{"compound": "hydroxylated m-ZrO₂(1̄11) surface (4.5 bridging OH/nm²)", "system": "full inhibitor layer of 3-hexyne (bound by hexyne + H* → C6H11*), 3.0 molecules per nm² in a 1.33 nm² surface cell", "method": "ωB97M-V//r2SCAN+rVV10", "remark": "r2SCAN+rVV10 missed its lab check on layers' densities and losses; sensitive to the site; this layer may not form", "mean reaction energy per molecule [eV]": -1.89, "re-adsorption reaction energy of the least strongly bound molecule [eV]": -2.03}
{"compound": "α-cristobalite SiO₂(101) with a single-silanol density of 4.9 nm⁻²", "system": "band of the O-H stretch of OH bonded to Si (3 modes per cell) at the reacting site after the step Hf-O-H* + ZrCl4 → Hf-O-ZrCl3* + HCl (earlier: HfCl4 binds at O-H and loses Cl as HCl, then H2O replaces the grafted group's Cl with OH, releasing HCl (three times)), supercell cross-section 1.6 nm²", "method": "DFT-PBEsol", "remark": "the product may have lower forms", "bond length averaged over the stretching bonds [angstrom]": 0.977}
{"compound": "2H-AlN", "system": "O interstitial (Oᵢ), charge-state-specific ground-state geometry", "method": "DD-r2SCAN", "remark": "the same atoms are lower as another defect; not checked against measurements", "(+/0) level relative to the valence band maximum [eV]": 1.59, "pressure coefficient of ε(+1/0) − EV [meV/GPa]": -8, "pressure derivative of the (+1/0) level depth below the conduction-band minimum [meV/GPa]": 52}
{"compound": "wurtzite ZnO", "space_group": "P6₃mc", "system": "As replacing O (As_{O}), charge-state-specific ground-state geometry", "method": "DD-r2SCAN", "remark": "not checked against measurements", "lowest of the three principal elastic dipole components, charge +1, Fermi level pinned to the VBM (positive = lattice dilation) [eV]": 14.9, "middle of the three eigenvalues of the elastic dipole P, charge state q = +1, Fermi level pinned at the VBM, P > 0 for expansion [eV]": 16.9, "maximum eigenvalue of the elastic dipole tensor Pij for q = +1 and EF = E_VBM (positive = expansive) [eV]": 20.3}
{"compound": "adsorbate-free Rh(111)", "system": "reaction OMe* → O* + CH3* (ligand's decomposition on a metal; following MeOH → OMe* + H), periodic surface cell, 0.99 nm²", "method": "transition-state theory on rev-vdW-DF2//r2SCAN+rVV10", "remark": "its electronic state is in doubt; r2SCAN+rVV10's magnetism here may be an artefact", "log10 of the rate constant in s⁻¹ at 100 °C": -4.6, "log10 of the rate constant in s⁻¹ at 200 °C": -0.9, "log10 of the rate constant in s⁻¹ at 300 °C": 1.6, "log10 of the rate constant in s⁻¹ at 400 °C": 3.3}
{"compound": "(2×1)-reconstructed Si(100) surface with each dimer atom capped by a single Cl", "system": "etch step (*Si)2(*SiCl)SiCl + CF2(g) → (*Si)(*SiCl)SiCl-CF2-*Si (CF2 inserting into the Si-Si back bond), supercell cross-section 1.18 nm²", "method": "HSE06-D3(BJ)//r2SCAN+rVV10", "remark": "not checked against measurements", "energy change on adsorption of the intact reactant (negative if bound) [eV]": -0.10, "reaction energy from separated reactants to product [eV]": -1.32}
{"compound": "TiSi₂", "space_group": "Fddd", "system": "Nb solute, rich limits from the elemental reference phases or the onset of spontaneous vacancy formation, neglecting secondary compound phases", "method": "RPBE on r2SCAN geometries", "remark": "not checked against measurements; a lower, disordered structure isn't counted; this route is in doubt", "equilibrium interstitial diffusion activation energy Q in the Ti-rich limit, measured from its lowest-energy site [eV]": 4.16, "equilibrium interstitial diffusion activation energy Q in the Si-rich limit, measured from its lowest-energy site [eV]": 5.71}
{"compound": "the gas-phase dissociation MoH(CO)4⁻ → Mo(CO)4 + H⁻", "method": "ωB97M-V//ωB97X-D3(BJ)", "remark": "not checked against measurements", "dissociation energy at 0 K [eV]": 3.82}
{"compound": "N(CH₃)₂* dissociation to CH₃NCH₂* + H* on the NiSi(111) surface exposing both Ni and Si", "method": "r2SCAN+rVV10//rev-vdW-DF2", "remark": "not checked against measurements", "reaction energy for separately adsorbed reactants and products [eV]": -0.76}
{"compound": "CoCl2(10-14)", "system": "reaction Co(PEt3)* + PEt3(g) → Co(PEt3)2* at a top Co atom (originally bonded to 5 Cl), 1.49 nm² cell", "method": "rev-vdW-DF2//r2SCAN+rVV10", "remark": "not checked against measurements; another spin state is close in energy; crowded by its periodic images; its electronic state is in doubt", "reaction energy for uptake of the ligand [eV]": -0.80}
{"compound": "low-density amorphous structure of InGaZnO₄ at 5.24 grams per cubic centimetre", "system": "In atom (neighbours O at 2.11, 2.12, 2.14, 2.17 and 2.18 Å; nearest metal Zn at 3.02 Å; 3.35 Å from the defect) at interstitial H (charge 0; as H on metal; nearest metals Zn at 1.7 Å, Zn at 2.3 Å, Zn at 2.9 Å, Ga at 3.1 Å and In at 3.4 Å)", "method": "DFT-r2SCAN", "remark": "a learned potential made the glass; this method's Ga and In couplings were 30 to 70% too small in two measured radicals; the isotropic part lacks core polarization; this form is never the stable one in HSE06", "¹¹⁵In isotropic hyperfine coupling constant [MHz]": -26.7, "smallest-magnitude eigenvalue of the In-115 hyperfine matrix [MHz]": -26.0, "¹¹⁵In HFCC (intermediate-magnitude principal component) [MHz]": -26.4, "largest-magnitude principal value of the ¹¹⁵In hyperfine tensor [MHz]": -27.6}
{"compound": "PtTiSi", "space_group": "Pnma", "system": "geometry optimized at the r²SCAN level, axis convention b < a < c", "method": "r2SCAN with spin–orbit coupling", "Fermi velocity averaged over the Fermi surface [×10⁵ m/s]": 2.20}
{"compound": "amorphous TiO2 with 4.1 OH per nm²", "system": "reaction O-H* + Hf(NMe2)4 → O-Hf(NMe2)3* + HNMe2 (Hf(NMe2)4 = tetrakis(dimethylamido)hafnium) at a full inhibitor layer of aniline (bound by aniline + OH* → C6H6N* + H2O; 2.7 per nm²), less one molecule per cell,, 1.46 nm² cell, gas at 10 Pa", "method": "transition-state theory on HSE06-D3(BJ)//r2SCAN+rVV10", "remark": "not checked against measurements; one patch of a glass that a learned potential made; the separated products may be too high; with estimated vibrations", "activation energy from the local Arrhenius slope for gaseous product desorption at 250 °C [eV]": 1.00, "log10 k in s⁻¹ for the product desorption step at 250 °C": 8.3}
{"compound": "Mn-doped monoclinic Hf₀.₅Zr₀.₅O₂ (P21/c) with Mn on 9.38% of cation sites and charge-compensating vacancies on 4.69% of O sites", "system": "0 GPa, Zr₁₅Hf₁₄Mn₃O₆₁ quasirandom supercell, single configuration", "method": "DFT-r2SCAN", "remark": "not checked against measurements", "mean electronic dielectric constant": 4.64}
{"compound": "a free-standing (112) film of 8 cation layers cut from tetragonal (P42/nmc) Hf0.5Zr0.5O2", "system": "indexed on a 3.6 × 3.6 × 5.2 Å cell, Hf and Zr in alternate planes, with 1 × (O replaced by NH) on each face per 37 Å² cell", "method": "HSE06 on r2SCAN+rVV10 geometries", "remark": "not checked against measurements; it may have no barrier to the lower form; sensitive to the arrangement of H; only metastable; the k-mesh can miss a band edge", "depth of the bulk conduction band minimum below the higher of the two surface vacuum levels [eV]": 1.96, "E_vac − E_CBM(bulk) at the face with the lower vacuum level [eV]": 1.22}
{"compound": "monoclinic HfO2", "space_group": "P21/c", "system": "vanadium (V, which isn't a vacancy) on Hf's site, in its lowest form at each charge", "method": "DFT-HSE06", "remark": "the supercell may bias an open shell's anisotropy; not checked against measurements", "dE_f/dε for biaxial strain in the (001) plane, tension positive, q = 0 [meV/%]": 134, "slope of defect formation energy vs. axial tensile strain, uniaxial stress in the [100] direction, q = 0 [meV/%]": 41}
{"compound": "amorphous phase of In-Ga-Zn-O with 3:1:2 cation stoichiometry", "system": "O atom (bonded to 1 In, 1 Ga and 2 Zn; 3.41 Å from the defect) at an O vacancy holding two H (charge 0; as two H on metals; the missing O was bonded to 2 In and 1 Ga; nearest metals Ga at 1.8 Å, In at 2.1 Å, In at 2.4 Å, Ga at 3.4 Å and Zn at 3.5 Å)", "method": "DFT-r2SCAN", "remark": "such values missed their lab check; a learned potential made the glass", "¹⁷O quadrupolar coupling constant C_Q [MHz]": 2.21, "electric field gradient asymmetry parameter": 0.61}
{"compound": "aqueous reaction with reactants CH₃C(O)OOH and SiHF₂(SiH₃) and products CH₃COOH and SiHF₂(OSiH₃)", "system": "in pure water, 1 M undissociated molecules, continuum solvation only", "method": "ωB97M-V/SMD//B3LYP-D4", "remark": "checked against only a few measurements", "change in Gibbs energy on reaction at 25 °C [kJ/mol]": -555.5, "electronic energy of reaction [kJ/mol]": -562.2}
{"compound": "isolated system of one neutral chromium atom and one neutral zinc atom", "system": "putative electronic ground state", "method": "scalar-relativistic r2SCAN", "HOMO energy at 0.25 Å [eV]": -5.26, "HOMO energy at 0.3 Å [eV]": -5.01, "HOMO energy at 0.35 Å [eV]": -4.98, "HOMO energy at 0.4 Å [eV]": -6.47, "HOMO energy at 0.45 Å [eV]": -5.17, "HOMO energy at 0.5 Å [eV]": -4.04}
{"compound": "amorphous InGaO_x (In/Ga = 2/1)", "system": "O atom (bonded to 3 In; 2.98 Å from the defect) at interstitial H (charge -1; as H on metal; nearest metals Ga at 1.8 Å, In at 1.8 Å, In at 2.9 Å, Ga at 3.0 Å and Ga at 3.3 Å)", "method": "LAK on r2SCAN geometries", "remark": "such values missed their lab check; a learned potential made the glass; usually not the lowest form at this charge; the sign means little, as η is near 1", "¹⁷O quadrupolar coupling constant C_Q [MHz]": -2.46}
{"compound": "an extra Ga atom in hydrogenated amorphous silicon carbide (SiC:H) with 42% H", "system": "mean over cells' lowest sites", "method": "DFT-r2SCAN", "remark": "not checked against measurements; the glass is a bond-switching model", "(+/0) level relative to the valence band maximum [eV]": 1.15}
{"compound": "solid Al2(C2H7N2)2(Me)4 (C2H7N2 has SMILES CN(C)[NH-])", "system": "molecular crystal, P1̄, Z = 1 per primitive cell, hypothetical packing taken from the Ga analogue", "method": "PBE0-D4//rev-vdW-DF2", "remark": "the same calculation in rev-vdW-DF2 missed its lab check on differences between like compounds; melting and decomposition are ignored; this method overstates metal-organics' vapor pressures, on average over tenfold; a very soft mode may overstate the entropy and pressure", "log10 of the 25 °C saturation vapor pressure in Pa": 2.4, "log10 of the 75 °C saturation vapor pressure in Pa": 4.5, "log10 of the 125 °C saturation vapor pressure in Pa": 6.1, "T_sub at a vapor pressure of 1 Torr [K]": 293}
{"compound": "free-standing monolayer h-BN", "method": "rev-vdW-DF2", "remark": "such values missed their lab check", "absolute VBM energy (vacuum level = 0) [eV]": -5.97}
{"compound": "*BCl₂ → *BCl + *Cl over Ni(111)", "method": "optB88-vdW//rev-vdW-DF2", "remark": "not checked against measurements", "reaction energy for separately adsorbed reactants and products [eV]": -0.93}